Calculated properties

- InAl2P3 (P3m1): HSE03 calculated minimum direct energy gap 2.564 eV
- B3PAsSb (Cm), +1.6% uniaxial strain along [100]: PET-OMAD-S (machine-learned potential) E_strained − E_unstrained 2.942 meV per atom, applied uniaxial stress (σ > 0 for tension) 4.138 GPa
- ordered Cd0.75Zn0.25O (P-43m): MACE-MPA-0 (machine-learned potential) heat of formation -1.23 eV atom⁻¹
- PdMn7 (Fm-3m), (001)-plane biaxial strain: -2%: GGA-PBEsol (remark: doubtful) average volume per atom 10.9 A^3/atom
- In2NiCu (P4/mmm), with the lattice vectors of Mg2NiCu: HSE calculated band gap 0.00 eV
- Hf2CS MAX phase: r²SCAN a-axis length 3.378 Å, c lattice constant 12.02 Å, crystal density 11.21 g/cm³, average nearest-neighbor distance 2.381 Å [experiment: a = 3.36, c = 11.99 Å (MAX phase)]
- Sr2MgCdAl8 (Immm): HSE calculated band gap 0.00 eV
- Rb3PSe4 (I-43m): PET-OMAD-S (machine-learned potential) (remark: without LO-TO splitting) highest phonon wavenumber at q = 0 (without LO–TO splitting) 397 cm⁻¹
- TiCuZn (P4mm): r²SCAN crystal density 7.011 g/cm³, average nearest-neighbor distance 2.626 Å, a-axis length 2.788 Å, c lattice constant 10.78 Å, avg. 1NN shell distance (Cu site) 2.787 Å
- MgHf2Au3 (P4/mmm), 7.5 GPa: HSE lowest optical-branch frequency at the BZ center (negative for an imaginary mode) 59.26 cm⁻¹
- HfPtNiGa (P-6m2): DFT-LDA density of electronic states g(E) within roughly 0.2 eV on either side of the Fermi level 0.521 states/eV per atom
- ICl (Cmcm): rVV10 (remark: doubtful: it relaxed to a cell whose proportions differ from the given one's by over 8%; without LO-TO splitting) highest phonon wavenumber at q = 0 (without LO–TO splitting) 236 cm⁻¹